Calculated properties

Q: What does DFT-PBEsol give for LaNbSi3 (P6_3/mmc)?
A: The volume per atom is 19.0 Å^3/atom.

Q: What does LAK give for Mg3NSb (Pm-3m)?
A: The volume per atom is 16.4 Å^3/atom.

Q: What does optB86b-vdW give for ordered W0.6Mo0.4C (P-6m2)?
A: The volume per atom is 10.4 Å^3/atom.

Q: What does DFT-PBEsol give for Co2NiAl3 (C2/m)?
A: The volume per atom is 11.8 Å^3/atom.

Q: What does SCAN+rVV10 give for GeSi5C2 (Pmm2)?
A: The volume per atom is 14.8 Å^3/atom.

Q: What does MS-B86bl give for TaVSn2 (I4mm)?
A: The volume per atom is 20.6 Å^3/atom.

Task: estimate the rVV10 result for Al4BiSb3 (I4mm).
Answer: volume per atom 28.6 Å^3/atom

Q: What does PET-OMat-S+D3(BJ) (machine-learned potential) give for Ca4TaSbN6 (C2)?
A: The volume per atom is 15.6 Å^3/atom.

Q: What does DFT-PBEsol give for Ga4N3As (P3m1) (+3% biaxial strain in the (10-10) plane)?
A: The volume per atom is 14.3 Å^3/atom.

Task: estimate the DFT-PBEsol result for A15 V3Ga (Pm-3n) (+1.5% biaxial strain in the (001) plane).
Answer: volume per atom 13.3 Å^3/atom

Task: estimate the DFT-PBEsol result for Co2SnPb3 (Fmm2).
Answer: volume per atom 19.6 Å^3/atom

Task: estimate the hybrid DFT (HSE06) result for Al2SbAs (P4/mmm).
Answer: volume per atom 20.8 Å^3/atom

Task: estimate the DFT-PBEsol result for CsRbK2Cd4As4 (C2/m) (+2.4% uniaxial strain along [001]).
Answer: volume per atom 31.3 Å^3/atom

Task: estimate the hybrid DFT (HSE06) result for TiZn2Si (P4/mmm) (-2% biaxial strain in the (001) plane).
Answer: volume per atom 13.8 Å^3/atom

Q: What does HISS give for HfAlSe (P4/nmm)?
A: The volume per atom is 19.1 Å^3/atom.

Q: What does PET-OMat-S (machine-learned potential) give for LaBiO3 (R-3)?
A: The volume per atom is 17.7 Å^3/atom.